[LAK on r²SCAN geometries] a-InGaZnO4, O atom (bonded to 3 In and 1 Zn; 3.55 Å from the defect) at interstitial H (charge -1; as a hydroxyl; nearest metals Zn at 2.4 Å, In at 2.6 Å, In at 2.6 Å, Zn at 2.8 Å and In at 3.2 Å) (remark: such values missed their lab check; a learned potential made the glass; it may ionize in a larger cell; metals trap two of the electrons, and in HSE06 such forms are almost never as stable as charge +1; includes a lasting rearrangement of the glass; the sign means little, as η is near 1): quadrupole coupling C_Q of ¹⁷O = 2.12 MHz